Si, substitutional Ge impurity neighboring a substitutional Se impurity, charge +1, spin 1/2, about C3v symmetry, nucleus: Se with 3 Si at 2.49 to 2.51 Å and 1 Ge at 2.66 Å, part of the defect, 2.66 Å from the atom with the most spin | HSE06 (remark: probably depends on the cell's size; the isotropic part lacks core polarization; in a test radical the isotropic part was over 25% off the all-electron value) | isotropic ⁷⁷Se hyperfine coupling a 1737 MHz | axial ⁷⁷Se hyperfine coupling b (A∥ = a + 2b) -3.04 MHz